## CGe₃ in P4̄m2, no. 115
MACE-MPA-0 (machine-learned potential) results
compression modulus: 132 GPa

## SrCu2O3 in Pmmn, Lu substituting for Sr, 1 in 8
DFT-PBE results
unit-cell parameter a: 3.997 Å
b-axis length: 11.51 Å
lattice parameter c: 3.516 Å
average distance from the impurity site to the 8 nearest atoms: 2.424 Å
per-atom volume change ΔV/V_0: -1.748 %

## Al₃La₂O₉Y in P3̄m1, no. 164
WC results
remark: doubtful: it includes the strain energy of another functional's geometry
ΔH_mix relative to LaAlO₃ (Pm3̄m) and YAlO₃ (Pm3̄m): 4.825 meV atom⁻¹

## S₂SeSn₃ in P3̄m1, no. 164, neutral Sn antisite on the S site, 24-atom host supercell, chemical potentials taken from the elemental phases
DFT (LDA) results
remark: doubtful
energy of formation: 2.07 eV

## NbW₄ in I4/mmm, no. 139, neutral W-site vacancy (next to 4 Nb and 4 W), 25-atom host supercell, Nb-rich regime
PET-OMAD-S (machine-learned potential) results
energy of formation: 3.31 eV

## ordered Hf₀.₅Ti₀.₅Si in Pmc2₁, no. 26, (010) surface, 15.4 Å thin film
DFT (r2SCAN) results
workfunction: 3.97 eV

## ordered In₀.₆Al₀.₄P₀.₆As₀.₄ in Cm, no. 8
DFT-PBE results
density ρ: 4.234 g/cc
⟨d_NN⟩: 2.462 Å
unit-cell parameter a: 13.73 Å
b-axis length: 4.141 Å
lattice parameter c: 10.17 Å
conventional unit cell angle β: 119.6 deg

## ordered Cs₀.₅Rb₀.₅O in Imm2, no. 44
SevenNet-0 (machine-learned potential) results
remark: without LO-TO splitting
highest optical phonon frequency at Γ: 891 1/cm

## AgCu₆ in C2/m, no. 12, (001) surface, 17.2 Å thin film
DFT-PBEsol results
mean density of states in a window of roughly ±0.2 eV centred on E_F: 0.324 states/eV per atom

## NaCl-type tin selenide
MS2 results
formation energy per atom: -0.41 eV per atom
experimental value: SnSe (Pnma): formation enthalpy -21.7 kcal/mol, or -0.471 eV/atom (298 K, hot-zone calorimetry)

## Al4Hf2C5 in R-3m, neutral O interstitial, 33-atom cell
DFT-PBE results
mean density of states in a window of roughly ±0.4 eV centred on E_F: 0.142 states/eV per atom

## ordered Cd₀.₅Hg₀.₅BeS₂ in P3m1, no. 156, (112̄0) surface, 5.6 Å thin film
r2SCAN+SOC results
remark: doubtful: it includes the strain energy of another functional's geometry
E_surf: 0.23 J m-2